Calculated properties

Task: estimate the LAK + Boltzmann transport with a constant relaxation time result for rock-salt ZrN (#225) (at the r2SCAN equilibrium geometry) (remark: the same calculation in r2SCAN missed its lab check on Hall coefficients for a constant mean free path).
Answer: 295 K ordinary Hall coeff. (low field, − for electrons, + for holes) -1.26 ×10⁻¹⁰ m³/C

Task: estimate the PBEsol + Boltzmann transport with a constant mean free path result for Pd₇Se₂ (#14) (after r2SCAN structural relaxation, unit cell with b < a < c) (remark: the same calculation in r2SCAN missed its lab check; the mean Hall coefficient's sign depends on the scattering that is assumed).
Answer: directional mean of the ordinary Hall coefficient for ωcτ ≪ 1 at 295 K (RH < 0 for electrons) -1.16 ×10⁻¹⁰ m³/C